* Rh(211) substrate under thermal ALD cycles of Rh(MeCp)(chd) followed by O3, doses: 10 Pa for 2 s then 100 Pa for 10 s, with 5 s purges, chd: 1,3-cyclohexadiene: a mean-field microkinetic model on rev-vdW-DF2 (worse than guessing on published processes) (remark: this model missed its lab check; every site acts as a step edge in the model; the precursor already loosens a ligand as it lands; the model has no sink for the precursor's carbon, so any that stays limits growth; crowding rests on a rough rule; saturation is unsure, as dense layers rebuild the surface; no growth of Rh, with solid RhO2 favoured; that may be false, as this functional puts deposition too far uphill) net growth per cycle (GPC) of Rh at 100 °C 0.00 atoms/nm²